formula  symmetry  system  method  remark  result
gallium arsenide GaAs  F-43m  Ni_Ga at the Ga core of the perfect 60° dislocation, Burgers vector 1/2⟨110⟩, line along ⟨110⟩, glide plane (111), core structure: glide set, with a 5/7 ring and a single period, one defect per 16.0 Å of line  DFT-r2SCAN  not checked against measurements  transition level above the bulk valence band (0/-1, in the bulk) 0.29 eV
gallium phosphide GaP  F-43m  vacant Ga site at the P-core 30° Shockley partial dislocation, Burgers vector 1/6⟨112⟩, line along ⟨110⟩, glide plane (111), core structure: glide set, with its core atoms paired along the line, one defect per 15.4 Å of line  DFT-r2SCAN  not checked against measurements; a neighbour fills the vacancy at the core or in the bulk  transition level above the bulk valence band (+3/+1, in the bulk) 0.11 eV; transition level above the bulk valence band (+1/-2, in the bulk) 0.65 eV; transition level above the bulk valence band (-2/-3, in the bulk) 0.90 eV
SiC  P6_3mc  Cl_C at the Si core of the vacancy-type Frank partial, polytype 4H, Burgers vector b = 1/4[0001], line sense ⟨11-20⟩, fault lying in (0001), best core structure located, defects 12.3 Å apart along the core  HSE06 on r²SCAN geometries  not checked against measurements; an electronic state is unsure  transition level above the bulk valence band (0/-1, in the bulk) 2.86 eV
zinc oxide ZnO  P6_3mc  Zn vacancy at the threading screw (c-type) dislocation, Burgers vector b = [0001], ξ ∥ [0001], most stable core structure found, defect spacing of 10.4 Å along the dislocation line  DFT-r2SCAN  not checked against measurements  transition level above the bulk valence band (+1/0, at the core) 0.37 eV; transition level above the bulk valence band (0/-1, at the core) 0.95 eV; transition level above the bulk valence band (0/-1, in the bulk) 0.21 eV; transition level above the bulk valence band (-1/-2, in the bulk) 0.54 eV